Simulation summary

In on Hf's site in HfO2 (space group Pca21) (charge -2, spin 1/2, about C1 symmetry, nucleus: In with 5 O at 2.15 to 2.41 Å, part of the defect and with the most spin) was studied in DD-PBE0 on HSE06 geometries (remark: this charge is never the stable one; the electron may be partly the host's own), where its quadrupolar coupling constant CQ of ¹¹⁵In equals -111 MHz and its spin density integrated over the atom's Voronoi cell equals 0.422 electrons.
In on Ga's site next to Mg on Ga's site in beta-Ga2O3 (space group C2/m) (charge 0, spin 1/2, on the Ga site with 6 O at a mean 2.00 Å and the Ga site with 6 O at a mean 2.00 Å, about C1 symmetry, nucleus: In with 6 O at 2.08 to 2.20 Å, part of the defect, 4.8 Å from the atom with the most spin) was studied in PBEsol on HSE06 geometries, where its quadrupolar coupling constant CQ of ¹¹⁵In equals 124 MHz and its spin density integrated over the atom's Voronoi cell equals 0.001 electrons.
Within PBEsol on HSE06 geometries, the Ir_In defect in bixbyite indium sesquioxide (charge +2, spin 1, on the In site with 6 O at a mean 2.18 Å, about Ci symmetry, nucleus: In with 6 O at 2.10 to 2.41 Å, 3.39 Å from the atom with the most spin, mean of 2 alike) is found to have a quadrupolar coupling constant CQ of ¹¹⁵In of 213 MHz and a spin density integrated over the atom's Voronoi cell of 0.014 electrons.
Within r²SCAN on HSE06 geometries, a Zn_Ga-In_Ga pair in gallium(III) nitride (charge 0, spin 1/2, about Cs symmetry, nucleus: In with 4 N at 2.10 to 2.12 Å, part of the defect, 5.0 Å from the atom with the most spin) is found to have a quadrupolar coupling constant CQ of ¹¹⁵In of 40.1 MHz and a spin density integrated over the atom's Voronoi cell of 0.003 electrons.
Within r²SCAN on HSE06 geometries, Ir on Ga's site in InGaZnO4 (space group P2/m) (Ga and Zn ordered in rows, charge 0, spin 1, about Cs symmetry, nucleus: In with 6 O at 2.15 to 2.23 Å, 3.65 Å from the atom with the most spin, mean of 2 alike) is found to have a quadrupolar coupling constant CQ of ¹¹⁵In of 149 MHz and a spin density integrated over the atom's Voronoi cell of 0.001 electrons.
An In_Zn-Cu_Zn pair in zinc(II) oxide (charge +1, spin 1/2, about C1 symmetry, nucleus: In with 4 O at 2.03 to 2.06 Å, part of the defect, 3.39 Å from the atom with the most spin) was studied in DD-PBE0 on HSE06 geometries, where its quadrupolar coupling constant CQ of ¹¹⁵In equals -69.3 MHz and its spin density integrated over the atom's Voronoi cell equals 0.000 electrons.